Calculated properties

Ag₈Cu₈PO₁₁ (space group C222, #21) was studied in r2SCAN+D3(BJ)-ATM (remark: doubtful: the cells may be in different spin or electronic states, so their differences needn't come from the stated change), where its DOS within ~0.4 eV of E_F equals 0.308 states/eV per atom.

Within HSE06, Si₅C₃ (space group P3m1, #156) is found to have a DOS within ~0.4 eV of E_F of 0.165 states/eV per atom.

Within HSE06+D3(BJ), Sb_{Se} (site 4 of 4) in SnPtSe₄ (tin platinum selenide) (space group P3̄m1, #164) (on 1 of 24 sublattice sites) is found to have a DOS within ~0.4 eV of E_F of 0.185 states/eV per atom.

Within vdW-DF-cx, Li₃BaTa₄O₁₂ (lithium barium tantalum oxide) (space group Im3̄, #204) (remark: doubtful: the average over energy may be far from the value at the Fermi level itself, and can even change the other way) is found to have a DOS within ~0.4 eV of E_F of 0.137 states/eV per atom.